Calculated properties

compound  symmetry  case  method  remark  engineering shear strain at the peak stress [%]
O2 Zr1  Pca2₁, no. 29  polar orthorhombic structure, axes b < c < a, in shear on (001) along [100], other stresses relaxed  GGA-PBEsol  not checked against measurements; the functionals may not fail in the same way  7.0
Si2 Ti1  Cmcm, no. 63  C49 structure, axes a < c < b, in shear on (010) along [001], other stresses relaxed  RPBE  not checked against measurements  17.5